compound  case  theory  remark  core-level C 1s binding-energy shift (relative to C bonded to 3 H and C in gaseous Hf(NEt2)4) [eV]
α-cristobalite SiO2(101) with 4.9 Q³ silanols/nm²  C atom (in C16H41HfN4; bonded to 3 H and C; 2.5 Å above the adsorbate-free surface's top heavy atom) of reacted Hf(NEt2)4 (turned into C16H41HfN4 (with H from the slab, on O)), coverage 0.61 × 10¹⁴ cm⁻²  PBEsol ΔSCF on r2SCAN+rVV10 geometries  not checked against measurements; other products may be lower  0.58